r2SCAN meta-GGA predicts that neutral Cu_{i} in AgCuF6K2 (I4/mmm, #139) (30-atom host supercell) has an average DOS within approximately ±0.4 eV of the Fermi level of 0.354 states/eV per atom.
r2SCAN+rVV10+SOC predicts that a neutral Nb vacancy (site 1 of 3) in TaNb7 (I4/mmm) (32-atom cell) has an average DOS within approximately ±0.4 eV of the Fermi level of 1.319 states/eV per atom.
r2SCAN+D3(BJ)-ATM predicts that Ge_{In} (site 3 of 3) in Ca2GaIn8 (Cmmm, #65) (1 in every 24 substituted) has an average DOS within approximately ±0.4 eV of the Fermi level of 0.414 states/eV per atom.
HSE06 hybrid DFT gives Bi2CoHf3ScZr2 (Ama2, #40) an average DOS within approximately ±0.4 eV of the Fermi level of 0.611 states/eV per atom and a ΔH_mix relative to Hf4Zr2CoBi2 (Amm2) and Zr2Sc4CoBi2 (Amm2) of 23.98 meV per atom.
MS-PBEl predicts that CLa4Se3 (P2/c, #13) has an average DOS within approximately ±0.4 eV of the Fermi level of 0.380 states/eV per atom.
rev-vdW-DF2 predicts that A15 Nb3Pt (Pm-3n) has an average DOS within approximately ±0.4 eV of the Fermi level of 1.111 states/eV per atom.
DFT (PBEsol) predicts that Cu substituting for Zn in Sc4Co3Zn (P4/mmm) (1 in 4) has an average DOS within approximately ±0.4 eV of the Fermi level of 0.566 states/eV per atom, a spin polarization P close to the Fermi level of 1.46 % and a maximum atom-resolved spin moment of 0.419 Bohr magnetons.
DFT (PBEsol) predicts that Cd_{Zn} in Cu2Hf3PtZn3 (P-62m, #189) (16.7% Cd doping) has an average DOS within approximately ±0.4 eV of the Fermi level of 0.680 states/eV per atom.
SCAN+rVV10 gives MoN6TaW4 (P3m1, #156) an average DOS within approximately ±0.4 eV of the Fermi level of 0.642 states/eV per atom.
DFT (PBEsol) gives Au2Sn5Sr5 (C2/m, #12) an average DOS within approximately ±0.4 eV of the Fermi level of 0.525 states/eV per atom.
DFT (PBEsol) predicts that La2Ir3RhGe4 (P-4m2) has an average DOS within approximately ±0.4 eV of the Fermi level of 0.551 states/eV per atom.
HSE06 hybrid DFT predicts that Au3NbZr4 (P4/mmm, #123) has an average DOS within approximately ±0.4 eV of the Fermi level of 0.798 states/eV per atom.
r2SCAN meta-GGA gives Sc_{Nb} in C15 Cr2Nb (Fd-3m, #227) (1 in every 8 substituted) an average DOS within approximately ±0.4 eV of the Fermi level of 0.852 states/eV per atom.
r2SCAN-L gives Zn_{Al} (site 1 of 2) in Al (P4132, #213) (1 in every 40 substituted) (remark: doubtful) an average DOS within approximately ±0.4 eV of the Fermi level of 0.389 states/eV per atom.
DFT (PBEsol) gives As substituting for Si in Y2Pt4Ga3Si (P-4m2) (1 in 4) an average DOS within approximately ±0.4 eV of the Fermi level of 0.440 states/eV per atom.
DFT-LDA gives a neutral Ag vacancy (site 2 of 3) in Ni6AuAg3In2 (P3m1) (36-atom cell) an average DOS within approximately ±0.4 eV of the Fermi level of 1.190 states/eV per atom.